Ru(C2H5)Cp(CO)2 adsorbed on Ru(0001) precovered with 7.5 H per nm², 1.59 nm² cell by rev-vdW-DF2 -> Bader charge on the adsorbate (net) -0.81 e, adsorbate-induced work function change -0.87 eV, highest-frequency harmonic mode of the adsorbate 3172 cm-1
Mo(CO)2 on the (321) surface of molybdenum by rev-vdW-DF2 -> Bader charge on the adsorbate (net) -1.95 e, ΔΦ_ads at an area of 1.11 nm² per adsorbate 0.19 eV, highest-frequency harmonic mode of the adsorbate 1278 cm-1
Ti(OiPr)4 adsorbed on bare Ir(111), coverage 0.63 per nm², intact by r2SCAN+rVV10 -> Bader charge on the adsorbate (net, positive for electron loss) 0.13 e, work function shift upon adsorption -1.90 eV
3-hexyne adsorbed on amorphous SiO2 with 2.1 OSiMe3 and 2.1 OH per nm², coverage 0.69 per nm², intact by r2SCAN+rVV10 (remark: distant slab atoms move, so it may depend on the cell's size; one small patch, and a learned potential made the glass; the surface is metastable, as it has a lower form; at best metastable, as a reacted form is lower in r2SCAN+rVV10) -> Bader charge on the adsorbate (net, positive for electron loss) 0.02 e, vacuum level shift upon adsorption -0.04 eV